Simulation summary

F4La2SrTe2 (I4/mmm, no. 139); r2SCAN; mean electron mass 0.48 electron masses
CsRbAgBi (P21/m); SCAN; energy of formation -0.4 eV per atom